DFT results

| Crystal | System | Theory | Remark | Result |
|---|---|---|---|---|
| Ga-Zn-O in the amorphous phase (Ga:Zn at. ratio 2:1) | O atom (bonded to 3 Ga; 3.51 Å from the defect) at an O vacancy (charge 0; the missing O was bonded to 2 Ga and 1 Zn; nearest metals Ga at 1.4 Å, Ga at 1.7 Å, Zn at 2.3 Å, Ga at 3.1 Å and Ga at 3.1 Å) | HSE06 on r2SCAN geometries | such values missed their lab check; a learned potential made the glass | C_Q (e²qQ/h) of ¹⁷O 5.85 MHz |
| the gas-phase abstraction Ta(CH3O)5 + O → Ta(CH3O)4(HCHO) + OH | - | ωB97M-V//ωB97X-D3(BJ) | this method missed its lab check on activation energies | Δ‡H at 298 K (triplet PES, referenced to separated reactants) -38.6 kJ/mol |
| baddeleyite (ZrO2) | Ag_Zr defect, charge -3, atom: O with 2 Zr at 1.95 to 2.05 Å and 1 Ag at 2.26 Å, 2.3 Å from the defect | DFT (r2SCAN) | - | ground-state partial charge on oxygen from Bader analysis -1.23 e; Bader charge difference Δq of O (defective minus pristine crystal) 0.07 e |
| H adatom on Al/Rh-terminated RhAl(110) with 15.8 Al per nm² preadsorbed | 1.01 nm² cell | rev-vdW-DF2 | this method missed its lab check on clean surfaces; the surface itself rearranges | ΔE_form, H2(g) reference -0.12 eV; coverage-induced change in adsorption energy from the clean surface (positive if weaker) 0.37 eV |
| monoclinic HfO2(001) fluorinated with 7.6 bridging F per nm², then with O replaced by 2 F at a density of 0.9 per nm² | recoil ejection of HfF4 from the surface, kick along the outward normal to the group HfF4 as a whole with ligands that it shared with its neighbours, which has 3 Hf-O and 3 F-Hf bonds to the surface and whose Hf lies 1.70 Å below the highest atom, 1.06 nm² cell at 0 K | DFT (r2SCAN) | not checked against measurements | ΔE for removal of neutral HfF4 to infinity (all atoms frozen) 11.44 eV |
| hydroxylated (0001) surface of α-Al2O3 with a bridging OH coverage of 15.3 per nm² | ordered monolayer of the aminosilane C10H12F5NSi (O-H* + R-SiMe2(NMe2) → O-SiMe2R* + HNMe2, R = pentafluorophenyl), 2.56 molecules per nm², 2 per cell | optB88-vdW on rev-vdW-DF2 geometries | this kind of calculation missed its lab check; such changes were mostly too negative | change in work function after coating, taken as the vacuum-level step with band bending neglected 1.51 eV |
| c-BAs | Mo_i defect, neutral | r2SCAN + T-matrix | not checked against measurements | lowest phonon scattering resonance frequency (sharp or broad) from phase-shift analysis 3.0 THz |
| Ga-Zn-O in the amorphous phase (Ga:Zn at. ratio 1:2) | Zn atom (bonded to 4 O at 1.92 to 2.05 Å) (the lower in coupling of 2 such), defect-free, quenched sample 5 | DFT (r2SCAN) | such values missed their lab check; a learned potential made the glass; the sign means little, as η is near 1 | ⁶⁷Zn quadrupole coupling constant (C_Q) -22.2 MHz; asymmetry η_Q of the quadrupole coupling tensor 0.90 |
| amorphous mixed oxide of indium, gallium and zinc in the atomic proportions 2:1:2 | O atom (bonded to 2 In, 1 Ga and 1 Zn at 1.85 to 2.30 Å), defect-free, quenched sample 5 | HSE06 on r2SCAN geometries | such values missed their lab check; a learned potential made the glass | C_Q (e²qQ/h) of ¹⁷O -3.63 MHz |
| amorphous Si3N4 surface bearing 4.3 F nm⁻² and 4.3 NH nm⁻² | C atom (bonded to H and 2 C; one of 3 alike) of intact adsorbed pyridine, coverage 0.86 per nm² | HSE06 ΔSCF on r2SCAN+rVV10 geometries | its lab check passed, but had no case like this; one small patch, and a learned potential made the glass; the surface is metastable, as it has a lower form; less sure, as electrons probably drifted into a level that the hole pulls down | C 1s core ionization energy (relative to the vacuum level of the surface with no adsorbate, calibrated using one experimental peak) 291.34 eV |
| a 6-atom Re cluster on monolayer WS2 | lowest form found, unreacted with the surface | rev-vdW-DF2 | the same calculation in r2SCAN+rVV10 missed its lab check; rests on an intact structure that is metastable against reacting with the surface | energy required to break up into separate 4- and 2-atom clusters on the surface 5.62 eV; energy required to break up into separate 3- and 3-atom clusters on the surface 6.03 eV |
| aqueous conversion of [MoO2(C6H4O2)2]²⁻ (distorted octahedral, singlet, ligand bound by 4 phenolic O) to [MoO2(C6H4O2)(C6H5O2)(OH)]²⁻ (octahedral, singlet, ligand bound by 3 phenolic O, protonated at phenolic O) | balanced by liquid water; ligand, in any protonation state: catecholate | LC-ωPBE-D3(BJ)/SMD//B3LYP-D4 with no outer waters | not checked against measurements | standard Gibbs free energy change at 25 °C 32.4 kJ/mol |